DFT results

Compound, Space group, Case, Method, Remark, Result
zinc-blende SiC, -, "Nb atom occupying a C lattice site (Nb_C), 1×10²⁰ cm⁻³ defects in the +3 charge state, Nb displaced on relaxation into an interstitial–vacancy-like pair, without phonon–carrier scattering", HSE06 (partly with r²SCAN force constants) + T-matrix and Boltzmann transport, the same calculation in r2SCAN missed its lab check on dopants that give free carriers; the defect's scattering is probably a little low, average inverse relaxation time for phonon-defect scattering at 2 THz (force-constant change ΔK only) 0.53 ns⁻¹; average inverse relaxation time for phonon-defect scattering at 3 THz (force-constant change ΔK only) 3.3 ns⁻¹; average inverse relaxation time for phonon-defect scattering at 4 THz (force-constant change ΔK only) 15 ns⁻¹; average inverse relaxation time for phonon-defect scattering at 6 THz (force-constant change ΔK only) 290 ns⁻¹; average inverse relaxation time for phonon-defect scattering at 8 THz (force-constant change ΔK only) 220 ns⁻¹; average inverse relaxation time for phonon-defect scattering at 12 THz (force-constant change ΔK only) 210 ns⁻¹
GaN, -, "In atom occupying a Ga lattice site (In_Ga), neutral, defect concentration 1 × 10²⁰ cm⁻³", PBEsol (partly with r²SCAN force constants) + T-matrix and Boltzmann transport, the same calculation in r2SCAN missed its lab check, average inverse relaxation time for phonon-defect scattering at 1 THz (force-constant change ΔK only) 0.014 ns⁻¹; average inverse relaxation time for phonon-defect scattering at 1.5 THz (force-constant change ΔK only) 0.074 ns⁻¹; average inverse relaxation time for phonon-defect scattering at 2 THz (force-constant change ΔK only) 0.27 ns⁻¹; average inverse relaxation time for phonon-defect scattering at 3 THz (force-constant change ΔK only) 2.4 ns⁻¹; average inverse relaxation time for phonon-defect scattering at 4 THz (force-constant change ΔK only) 26 ns⁻¹; average inverse relaxation time for phonon-defect scattering at 6 THz (force-constant change ΔK only) 9.5 ns⁻¹
MgO, -, "P atom occupying a Mg lattice site (P_Mg), 1E20 defects/cc, defect charge +3, free-carrier scattering off", r²SCAN + T-matrix and Boltzmann transport, this method missed its lab check on dopants that give free carriers; the defect's scattering is probably a little low, average inverse relaxation time for phonon-defect scattering at 2 THz (force-constant change ΔK only) 0.92 ns⁻¹; average inverse relaxation time for phonon-defect scattering at 3 THz (force-constant change ΔK only) 3.9 ns⁻¹; average inverse relaxation time for phonon-defect scattering at 4 THz (force-constant change ΔK only) 12 ns⁻¹; average inverse relaxation time for phonon-defect scattering at 6 THz (force-constant change ΔK only) 130 ns⁻¹; average inverse relaxation time for phonon-defect scattering at 8 THz (force-constant change ΔK only) 130 ns⁻¹; average inverse relaxation time for phonon-defect scattering at 12 THz (force-constant change ΔK only) 200 ns⁻¹
ZnInGaO4, #160, "As atom occupying an In lattice site (As_In), ordered structure, +2 charge state, defect concentration 1×10²⁰ cm⁻³, electron-phonon scattering neglected", r²SCAN + T-matrix and Boltzmann transport, "this method missed its lab check on dopants that give free carriers; the defect's scattering is probably a little low; the real, disordered material conducts heat much less well", average inverse relaxation time for phonon-defect scattering at 0.5 THz (force-constant change ΔK only) 0.017 ns⁻¹; average inverse relaxation time for phonon-defect scattering at 1 THz (force-constant change ΔK only) 0.23 ns⁻¹; average inverse relaxation time for phonon-defect scattering at 1.5 THz (force-constant change ΔK only) 1.1 ns⁻¹; average inverse relaxation time for phonon-defect scattering at 2 THz (force-constant change ΔK only) 3.8 ns⁻¹; average inverse relaxation time for phonon-defect scattering at 3 THz (force-constant change ΔK only) 56 ns⁻¹; average inverse relaxation time for phonon-defect scattering at 4 THz (force-constant change ΔK only) 83 ns⁻¹
zinc-blende BP, -, "Sb atom occupying a B lattice site (Sb_B), 1E20 defects/cc, defect charge +2, free-carrier scattering off", HSE06 (partly with r²SCAN force constants) + T-matrix and Boltzmann transport, "the same calculation in r2SCAN missed its lab check on dopants that give free carriers; from a small supercell, whose images affect the defect strongly", average inverse relaxation time for phonon-defect scattering at 1.5 THz (force-constant change ΔK only) 0.027 ns⁻¹; average inverse relaxation time for phonon-defect scattering at 2 THz (force-constant change ΔK only) 0.089 ns⁻¹; average inverse relaxation time for phonon-defect scattering at 3 THz (force-constant change ΔK only) 0.51 ns⁻¹; average inverse relaxation time for phonon-defect scattering at 4 THz (force-constant change ΔK only) 2.0 ns⁻¹; average inverse relaxation time for phonon-defect scattering at 6 THz (force-constant change ΔK only) 29 ns⁻¹; average inverse relaxation time for phonon-defect scattering at 8 THz (force-constant change ΔK only) 120 ns⁻¹
bixbyite In2O3, Ia-3, "interstitial H, charge +1, no free-carrier scattering, 1e20 defects/cm³", r²SCAN + T-matrix and Boltzmann transport, this method missed its lab check on dopants that give free carriers; the defect's scattering is probably a little low, average inverse relaxation time for phonon-defect scattering at 0.5 THz (force-constant change ΔK only) 0.010 ns⁻¹; average inverse relaxation time for phonon-defect scattering at 1 THz (force-constant change ΔK only) 0.17 ns⁻¹; average inverse relaxation time for phonon-defect scattering at 1.5 THz (force-constant change ΔK only) 1.0 ns⁻¹; average inverse relaxation time for phonon-defect scattering at 2 THz (force-constant change ΔK only) 4.3 ns⁻¹; average inverse relaxation time for phonon-defect scattering at 3 THz (force-constant change ΔK only) 21 ns⁻¹; average inverse relaxation time for phonon-defect scattering at 4 THz (force-constant change ΔK only) 26 ns⁻¹
beta-Si3N4, P63/m, "Se on N's site, 2c (on the threefold axis) N site, charge +1, no free-carrier scattering, 1e20 defects/cm³", r²SCAN + T-matrix and Boltzmann transport, this method missed its lab check on dopants that give free carriers; the defect's scattering is probably a little low; this method makes the pure crystal's conductivity far too high, average inverse relaxation time for phonon-defect scattering at 2 THz (force-constant change ΔK only) 0.22 ns⁻¹; average inverse relaxation time for phonon-defect scattering at 3 THz (force-constant change ΔK only) 2.5 ns⁻¹; average inverse relaxation time for phonon-defect scattering at 4 THz (force-constant change ΔK only) 5.1 ns⁻¹; average inverse relaxation time for phonon-defect scattering at 6 THz (force-constant change ΔK only) 130 ns⁻¹; average inverse relaxation time for phonon-defect scattering at 8 THz (force-constant change ΔK only) 120 ns⁻¹; average inverse relaxation time for phonon-defect scattering at 12 THz (force-constant change ΔK only) 92 ns⁻¹
Si, -, "substitutional Cr (Cr_Si), neutral defect with 2 unpaired electrons, concentration 1 × 10²⁰ cm⁻³", PBEsol (partly with r²SCAN force constants) + T-matrix and Boltzmann transport, "the same calculation in r2SCAN missed its lab check; leaves out scattering by the defect's spin or reorientation; from a small supercell, whose images affect the defect strongly", average inverse relaxation time for phonon-defect scattering at 1 THz (force-constant change ΔK only) 0.25 ns⁻¹; average inverse relaxation time for phonon-defect scattering at 1.5 THz (force-constant change ΔK only) 1.4 ns⁻¹; average inverse relaxation time for phonon-defect scattering at 2 THz (force-constant change ΔK only) 5.8 ns⁻¹; average inverse relaxation time for phonon-defect scattering at 3 THz (force-constant change ΔK only) 210 ns⁻¹; average inverse relaxation time for phonon-defect scattering at 4 THz (force-constant change ΔK only) 130 ns⁻¹; average inverse relaxation time for phonon-defect scattering at 6 THz (force-constant change ΔK only) 95 ns⁻¹
diamond-cubic Ge, Fd-3m, "As on Ge's site, charge +1, no free-carrier scattering, 1e20 defects/cm³", HSE06 (partly with r²SCAN force constants) + T-matrix and Boltzmann transport, the same calculation in r2SCAN missed its lab check on dopants that give free carriers, average inverse relaxation time for phonon-defect scattering at 0.5 THz (force-constant change ΔK only) 0.00054 ns⁻¹; average inverse relaxation time for phonon-defect scattering at 1 THz (force-constant change ΔK only) 0.012 ns⁻¹; average inverse relaxation time for phonon-defect scattering at 1.5 THz (force-constant change ΔK only) 0.098 ns⁻¹; average inverse relaxation time for phonon-defect scattering at 2 THz (force-constant change ΔK only) 1.6 ns⁻¹; average inverse relaxation time for phonon-defect scattering at 3 THz (force-constant change ΔK only) 3.5 ns⁻¹; average inverse relaxation time for phonon-defect scattering at 4 THz (force-constant change ΔK only) 0.98 ns⁻¹
GaP, -, "As atom occupying a Ga lattice site (As_Ga), 1E20 defects/cc, defect charge +2, free-carrier scattering off", HSE06 (partly with r²SCAN force constants) + T-matrix and Boltzmann transport, the same calculation in r2SCAN missed its lab check on dopants that give free carriers; the defect's scattering is probably a little low, average inverse relaxation time for phonon-defect scattering at 0.5 THz (force-constant change ΔK only) 0.0014 ns⁻¹; average inverse relaxation time for phonon-defect scattering at 1 THz (force-constant change ΔK only) 0.025 ns⁻¹; average inverse relaxation time for phonon-defect scattering at 1.5 THz (force-constant change ΔK only) 0.14 ns⁻¹; average inverse relaxation time for phonon-defect scattering at 2 THz (force-constant change ΔK only) 0.76 ns⁻¹; average inverse relaxation time for phonon-defect scattering at 3 THz (force-constant change ΔK only) 27 ns⁻¹
InAs, -, "Zr atom occupying an In lattice site (Zr_In), 1E20 defects/cc, defect charge +1, free-carrier scattering off", PBEsol (partly with r²SCAN force constants) + T-matrix and Boltzmann transport, the same calculation in r2SCAN missed its lab check on dopants that give free carriers; the defect's scattering is probably a little low; the host's gap nearly or wholly closes in this functional, average inverse relaxation time for phonon-defect scattering at 0.5 THz (force-constant change ΔK only) 0.33 ns⁻¹; average inverse relaxation time for phonon-defect scattering at 1 THz (force-constant change ΔK only) 14 ns⁻¹; average inverse relaxation time for phonon-defect scattering at 1.5 THz (force-constant change ΔK only) 52 ns⁻¹; average inverse relaxation time for phonon-defect scattering at 2 THz (force-constant change ΔK only) 29 ns⁻¹
rutile SnO2, -, "Nb atom occupying a Sn lattice site (Nb_Sn), 1E20 defects/cc, defect charge +1, free-carrier scattering off", r²SCAN + T-matrix and Boltzmann transport, this method missed its lab check on dopants that give free carriers; the defect's scattering is probably a little low; the change in the bonds probably reaches beyond the atoms calculated, average inverse relaxation time for phonon-defect scattering at 1.5 THz (force-constant change ΔK only) 0.41 ns⁻¹; average inverse relaxation time for phonon-defect scattering at 2 THz (force-constant change ΔK only) 4.1 ns⁻¹; average inverse relaxation time for phonon-defect scattering at 3 THz (force-constant change ΔK only) 35 ns⁻¹; average inverse relaxation time for phonon-defect scattering at 4 THz (force-constant change ΔK only) 35 ns⁻¹; average inverse relaxation time for phonon-defect scattering at 6 THz (force-constant change ΔK only) 22 ns⁻¹; average inverse relaxation time for phonon-defect scattering at 8 THz (force-constant change ΔK only) 66 ns⁻¹